{"compound": "Ga2Ag2SeSTe2", "space_group": "C2", "system": "+1% biaxial strain parallel to (001)", "method": "DFT (r2SCAN)", "lowest optical phonon at the zone centre (negative if imaginary) [cm⁻¹]": 26.91}
{"compound": "SrCdAsI", "space_group": "R-3m", "method": "PET-OMat-S+D3(BJ) (machine-learned potential)", "lowest optical phonon at the zone centre (negative if imaginary) [cm⁻¹]": 27.09}
{"compound": "Zn4Hg4S7Se", "space_group": "P3m1", "method": "DFT (PBEsol)", "lowest optical phonon at the zone centre (negative if imaginary) [cm⁻¹]": 14.97}
{"compound": "Y2Ag", "space_group": "P4/mmm", "method": "DFT (PBEsol)", "lowest optical phonon at the zone centre (negative if imaginary) [cm⁻¹]": 62.46, "resistivity from phonons at 300 K (in the basal plane) [μΩ cm]": 31.93, "resistivity from phonons at 300 K (along c) [μΩ cm]": 114.2, "electron-phonon coupling constant λ": 0.455, "electrons' mean free path at 300 K [nm]": 3.766}
{"compound": "WPt2", "space_group": "I4/mmm", "method": "hybrid DFT (HSE06)", "lowest optical phonon at the zone centre (negative if imaginary) [cm⁻¹]": 46.93}
{"compound": "Mn3Be3Se4Te2", "space_group": "P3m1", "method": "MACE-MPA-0 (machine-learned potential)", "remark": "not the ground state", "lowest optical phonon at the zone centre (negative if imaginary) [cm⁻¹]": 16.61}
{"compound": "rutile MoO2", "space_group": "P42/mnm", "method": "DFT (r2SCAN)", "lowest optical phonon at the zone centre (negative if imaginary) [cm⁻¹]": 160.0}
{"compound": "Ba3V2O8", "space_group": "R-3m", "system": "at 4 GPa", "method": "DFT (PBEsol)", "lowest optical phonon at the zone centre (negative if imaginary) [cm⁻¹]": 37.89, "mean electronic relative permittivity": 4.151, "long-wavelength refractive index (mean over directions)": 2.037, "birefringence (extraordinary less ordinary index)": 0.014}
{"compound": "alpha-KrF2", "space_group": "I4/mmm", "method": "rVV10", "lowest optical phonon at the zone centre (negative if imaginary) [cm⁻¹]": 136.5}
{"compound": "Gd2Si2O7", "space_group": "C2/m", "system": "+0.75% biaxial strain parallel to (100)", "method": "DFT (PBEsol)", "lowest optical phonon at the zone centre (negative if imaginary) [cm⁻¹]": 76.84}
{"compound": "chalcopyrite SnZnN2", "system": "+0.5% biaxial strain parallel to (001)", "method": "DFT (PBEsol)", "lowest optical phonon at the zone centre (negative if imaginary) [cm⁻¹]": 137.6}
{"compound": "HfS3", "space_group": "P21/m", "method": "PET-OMat-S+D3(BJ) (machine-learned potential)", "lowest optical phonon at the zone centre (negative if imaginary) [cm⁻¹]": 66.20}
{"compound": "Hg2Cd4Se2TeS3", "space_group": "C2", "system": "external pressure of 4 GPa", "method": "Stillinger-Weber (force field)", "lowest optical phonon at the zone centre (negative if imaginary) [cm⁻¹]": 69.11}
{"compound": "SnCu4SiS6", "space_group": "Cm", "system": "-1.2% biaxial strain parallel to (001)", "method": "hybrid DFT (HSE06)", "lowest optical phonon at the zone centre (negative if imaginary) [cm⁻¹]": 62.07}
{"compound": "Li4K2AsSb", "space_group": "Pmm2", "method": "DFT (PBEsol)", "lowest optical phonon at the zone centre (negative if imaginary) [cm⁻¹]": 66.65}
{"compound": "AlInLi2SeS3", "space_group": "P1", "method": "PET-MAD-S 1.6 (machine-learned potential)", "lowest optical phonon at the zone centre (negative if imaginary) [cm⁻¹]": 92.41}
{"compound": "GaPtTi", "space_group": "P6_3/mmc", "method": "optB88-vdW", "lowest optical phonon at the zone centre (negative if imaginary) [cm⁻¹]": 86.01}
{"compound": "IrCa2Si", "space_group": "Amm2", "method": "PET-OMAD-S (machine-learned potential)", "lowest optical phonon at the zone centre (negative if imaginary) [cm⁻¹]": 108.5}
{"compound": "Zn5SSe3Te", "space_group": "R3m", "method": "SevenNet-l3i5 (machine-learned potential)", "lowest optical phonon at the zone centre (negative if imaginary) [cm⁻¹]": 27.55}
{"compound": "NbAlMg4O8", "space_group": "F-43m", "method": "PET-MAD-S 1.6 (machine-learned potential)", "lowest optical phonon at the zone centre (negative if imaginary) [cm⁻¹]": 159.7, "mean lattice thermal conductivity at 300 K [W/(m K)]": 10.78, "mean lattice thermal conductivity at 300 K with a single isotope of each element [W/(m K)]": 10.91}
{"compound": "K3LiS2", "space_group": "P-4m2", "method": "GAM", "lowest optical phonon at the zone centre (negative if imaginary) [cm⁻¹]": -117.5}
{"compound": "Al3CuP2Se2", "space_group": "P-4m2", "system": "+2% biaxial strain parallel to (001)", "method": "DFT (PBEsol)", "lowest optical phonon at the zone centre (negative if imaginary) [cm⁻¹]": 60.38}
{"compound": "VCu2AuSe4", "space_group": "P-42m", "method": "DFT (PBEsol)", "lowest optical phonon at the zone centre (negative if imaginary) [cm⁻¹]": 49.34}
{"compound": "CdZn2BeTe4", "space_group": "P-42m", "system": "in the unit cell of BeMgZn2Te4", "method": "PET-OMat-S (machine-learned potential)", "lowest optical phonon at the zone centre (negative if imaginary) [cm⁻¹]": 44.84}